Computed values

second transition state in the aqueous oxidation of the Si-Ge bond of SiHF2-GeH3 (a cluster model of SiGe) by H2O2, 3 further explicit waters, etchant at 1 mol/L, multistep oxidation; at this point: Ge-O forms, Si-Ge breaks, O-O breaks and H transfer by ωB97M-V/SMD//B3LYP-D4 => Si-Ge Wiberg bond order (bond to the leaving group) 0.68, intrinsic atomic orbital charge on the central Si 1.45 e, intrinsic atomic orbital charge on the leaving Ge 0.11 e